DFT results

Compound & System & Functional & Remark & Result \\
\hline
the gas-phase dissociative electron attachment e⁻ + HfCl2(OMe)2 → HfCl(OMe)2⁻ + Cl & - & ωB97M-V//ωB97X-D3(BJ) & not checked against measurements & thermodynamic threshold energy at 0 K 4.74 eV \\
fluorinated alpha-Al$_{2}$O$_{3}$(0001), 10.2 F/nm² & reaction Al* + NH3(g) → Al(NH3)* at a top Al atom (originally bonded to 3 F and 3 O), in a rebuilt form of the surface, 1.37 nm² cell & HSE06-D3(BJ)//r2SCAN+rVV10 & not checked against measurements; a state may be metastable; the starting site has a lower form; the surface has many rebuilt forms, and lower ones may exist & reaction energy of the ligand's uptake -2.25 eV \\
beta-Si$_{3}$N$_{4}$ & yttrium substituting for silicon, charge -2, spin 1/2, about Cs symmetry, nucleus: N with 2 Si at 1.62 to 1.65 Å and 1 Y at 2.11 Å, 2.11 Å from the atom with the most spin, mean of 2 alike & DD-PBE0 on HSE06 geometries & this charge is never the stable one & ¹⁴N isotropic hyperfine coupling constant 10.0 MHz; ¹⁴N anisotropic hyperfine constant b (A∥ = a + 2b) 1.10 MHz; Voronoi atomic spin population ρ 0.039 electrons \\
decomposition of surface-bound Ir(CH$_{2}$CHCH$_{2}$)(CO)$_{3}$ to surface-bound Ir(CH$_{2}$CCH$_{2}$)(CO)$_{3}$ and hydrogen adatom on Ir(211) & - & rev-vdW-DF2 & it probably has a faster way to split & d$_{TS}$(C-H), breaking bond 1.44 Å; rigid-slab imaginary frequency at the first-order saddle point, given as a positive number 602 cm⁻¹; q$_{Bader}$(ads) at the TS -0.35 e; change in forward activation energy on including zero-point energy -0.08 eV \\